Simulation summary

| compound | symmetry | case | method | remark | formation energy [eV] |
|---|---|---|---|---|---|
| SrPdNiZn | R3m | neutral Zn-on-Pd antisite, 32-atom cell, from the pure elements | optPBE-vdW | doubtful: it includes the strain energy of another functional's geometry | 0.52 |
| Co3Ni4Al7 | Pm | neutral C interstitial, 28-atom cell, from the pure elements | hybrid DFT (HSE06) | doubtful: it includes the strain energy of another functional's geometry | 3.12 |
| Y2In5Sn | No. 55 | In_Sn× defect, 32-atom cell, from the pure elements | r2SCAN+D3(BJ)-ATM | - | -0.06 |
| Ca2Zn3InGa4 | No. 115 | Ga_Zn× defect (8-fold site), 30-atom cell, from the pure elements | DFT-PBEsol | doubtful: it relaxed to a cell whose proportions differ from the given one's by over 8% | -0.11 |
| CsKSb3 | No. 69 | Sb_i× defect, 30-atom cell, from the pure elements | rVV10 | doubtful: it includes the strain energy of another functional's geometry | 0.66 |
| IrCuIn4 | No. 69 | In_Ir× defect, 24-atom cell, from the pure elements | hybrid DFT (HSE06) | doubtful: it includes the strain energy of another functional's geometry | 1.60 |
| Sc3HfCu2 | No. 123 | Sc_Hf× defect, 24-atom cell, from the pure elements | r2SCAN+SOC | doubtful: it includes the strain energy of another functional's geometry | 0.07 |
| BaMg11Zn | No. 2 | V_Mg× defect (next to 2 Ba, 9 Mg and 1 Zn), 26-atom cell, from the pure elements | vdW-DF-cx | doubtful: it includes the strain energy of another functional's geometry | 1.07 |
| B2 TiZn | Pm-3m | neutral Zn vacancy, 32-atom cell, Zn-rich | TPSS | doubtful: it includes the strain energy of another functional's geometry | 2.07 |
| CsAg3F6 | No. 1 | Ag_i× defect, 30-atom cell, from the pure elements | N12 | doubtful: it includes the strain energy of another functional's geometry | 0.22 |
| Hf5IrGa2 | No. 69 | V_Hf× defect (4-fold site), 32-atom cell, from the pure elements | hybrid DFT (HSE06) | doubtful: it includes the strain energy of another functional's geometry | 2.00 |
| Zr2AuC | No. 194 | V_C× defect, 32-atom cell, from the pure elements | MACE-MPA-0 (machine-learned potential) | - | 2.40 |
| LaIrSbO | No. 129 | Sb_Ir× defect, 32-atom cell, from the pure elements | optB88-vdW | doubtful: it includes the strain energy of another functional's geometry | 2.00 |
| Hf3TiS7Se | No. 8 | Se_S× defect (site 3 of 7), 36-atom cell, from the pure elements | r2SCAN+D3(BJ) | - | 0.53 |
| HfPtGe | No. 62 | H_i× defect, 24-atom cell, from the pure elements | PET-OMAD-S+D3(BJ) (machine-learned potential) | - | 0.25 |
| Ru2NiAgAl6 | Amm2 | neutral Ru vacancy (next to 1 Ag, 9 Al and 4 Ru), 30-atom cell, from the pure elements | WC | doubtful: it includes the strain energy of another functional's geometry | 1.92 |
| U3Si2C2 | No. 139 | V_U× defect (18-fold site), 35-atom cell, from the pure elements | SevenNet-0 (machine-learned potential) | - | 3.70 |
| UCoGa5 | No. 123 | V_Ga× defect (12-fold site), 28-atom cell, from the pure elements | DFT (r2SCAN) | doubtful: it includes the strain energy of another functional's geometry | 0.63 |
| La8SbP3Te4 | No. 166 | V_P× defect, 32-atom cell, from the pure elements | PET-MAD-S 1.6 (machine-learned potential) | - | 4.66 |
| CaPd2In7 | I4/mmm | neutral In vacancy (5-fold site), 30-atom cell, from the pure elements | vdW-DF-cx | doubtful: it includes the strain energy of another functional's geometry | 1.35 |
| Ga3Al3P4As2 | No. 8 | V_P× defect (site 2 of 4), 36-atom cell, from the pure elements | hybrid DFT (HSE06) | doubtful: it includes the strain energy of another functional's geometry | 4.49 |
| K2Na2SSe | No. 99 | H_i× defect, 24-atom cell, from the pure elements | hybrid DFT (HSE06) | doubtful: it includes the strain energy of another functional's geometry | 1.94 |
| La2AsSe | No. 123 | V_La× defect (next to 2 As and 4 Se), 32-atom cell, from the pure elements | DFT-PBEsol | doubtful | 3.37 |
| ZrWMo2S8 | P-6m2 | neutral S vacancy (site 2 of 4), 36-atom cell, from the pure elements | DFT (LDA) | doubtful: it includes the strain energy of another functional's geometry | 4.41 |